Simulation summary

CCSD(T)//ωB97X-D3(BJ) run on the gas-phase dissociative ionization e⁻ + SiCl2(OMe2) → SiCl2⁺ + Me2O + 2 e⁻ (remark: not checked against measurements) finished: thermodynamic threshold energy at 0 K = 10.29 eV
PBE0-D3(BJ)//ωB97X-D3(BJ) run on dissociative ionization of gaseous BO2 into BO + O⁺ + 2 e⁻ by electron impact (remark: not checked against measurements) finished: thermodynamic threshold energy at 0 K = 19.49 eV
PBE0-D3(BJ)//ωB97X-D3(BJ) run on polar dissociation of an isolated BF2(NH3) molecule to BF(NH3)⁺ and F⁻ by electron impact (remark: not checked against measurements) finished: thermodynamic threshold energy at 0 K = 9.40 eV
PBE0-D3(BJ)//ωB97X-D3(BJ) run on dissociative electron capture by gaseous SiClI to give SiCl⁻ and atomic iodine (remark: not checked against measurements) finished: thermodynamic threshold energy at 0 K = 1.67 eV